DFT results

Q: What does r2SCAN with the gap of HSE06, with independent particles give for orthorhombic Cu2ZnSiSe4?
A: The maximum refractive index over all polarization directions at a wavelength of 1550 nm is 2.76.

Q: What does r2SCAN+rVV10 with the gap of HSE06, with independent particles give for AgMgInSe3 (space group Cm)?
A: The maximum refractive index over all polarization directions at a wavelength of 1550 nm is 2.53.

Task: estimate the r2SCAN with the gap of HSE06, with independent particles result for AgCuHgSiSe4 (space group I-4).
Answer: maximum refractive index over all polarization directions at a wavelength of 1550 nm 3.06

Task: estimate the r2SCAN+rVV10 with the gap of G0W0@r2SCAN, with independent particles result for In4Te3S (space group P63mc) (gap: G0W0, wavelength: 1550, height: 310).
Answer: maximum refractive index over all polarization directions at a wavelength of 1550 nm 3.26

Q: What does r2SCAN with the gap of HSE06, with independent particles give for wurtzite GaAs (space group P63mc) (gap: HSE06, wavelength: 1550, height: 310)?
A: The maximum refractive index over all polarization directions at a wavelength of 1550 nm is 3.29.

Task: estimate the r2SCAN+rVV10 with the gap of HSE06, with independent particles result for ScInTe3 (space group R3m).
Answer: maximum refractive index over all polarization directions at a wavelength of 1550 nm 3.28

Q: What does r2SCAN+rVV10 with the gap of HSE06, with independent particles give for In4Se3S (space group P63mc)?
A: The maximum refractive index over all polarization directions at a wavelength of 1550 nm is 2.88.